Computed values

compound & symmetry & system & theory & density of states within about 0.4 eV of the Fermi level [states/eV per atom] \\
\hline
CSi7 & P1 & neutral Si-on-C antisite, under -0.75% of biaxial strain in the (001) plane (on the ordered crystal's own axes), 32-atom cell & DFT-LDA & 0.064 \\